Computed values

TaHf2Se4Te2 (space group P3m1, No. 156), ε_[1-100] = -1%, uniaxial | rVV10 (remark: without LO-TO splitting) | highest Γ-point phonon frequency 220 1/cm
BiAgCa (space group P6_3mc, No. 186) | GAM (remark: doubtful: it relaxed to a cell whose proportions differ from the given one's by over 8%; without LO-TO splitting) | highest Γ-point phonon frequency 194 1/cm